DFT results

Formula, Symmetry, Method, Result
C5H9BrI5N5O, "P-1, no. 2", r²SCAN+rVV10, "computed smallest direct band-gap energy E_g,dir 2.09 eV; computed E_g (with SOC) 1.80 eV"
AgPaS3, "Pmc2_1, no. 26", r2SCAN, "CIE L* 67; CIELAB a* (+ red, − green) -2; b* value 6; C* (CIELAB color) 6"
VRuRhIr, "Pmmm, no. 47", r2SCAN, V/N 13.6 Å^3/atom
Ca2Ni16Ga, "R3m, no. 160", r2SCAN, minimum Ni–Ga interatomic distance 2.34 angstrom; NN Ni–Ni separation 2.35 angstrom; minimum Ca–Ni interatomic distance 2.94 angstrom